According to r2SCAN+rVV10, a free-standing (-111) slab of monoclinic (P21/c) ZrO2 with 2 cation layers (4 H2O adsorbed on each surface per 44 Å² cell) (remark: not checked against measurements) has a surface stress σs parallel to the 6.76 Å side of the cell (+ tensile, − compressive) of 1.39 N/m, a surface stress τ transverse to the 6.76 Å unit-cell edge (τ > 0 tensile) of 1.48 N/m and a surface shear stress magnitude along the 6.76 Å cell vector of 0.16 N/m.